Computed values

## PdSc32Se32S15 [Cm]
r2SCANh results
computed band gap: 1.51 eV

## Ag3AuIn2(SO4)6 [C2/m]
r2SCANh results
computed band gap: 1.72 eV

## AgAu3Sc4O8 [P6_3/mmc]
HSE06 results
computed band gap: 3.03 eV

## PbGeClF3 [P2_13]
HSE06 results
computed band gap: 5.16 eV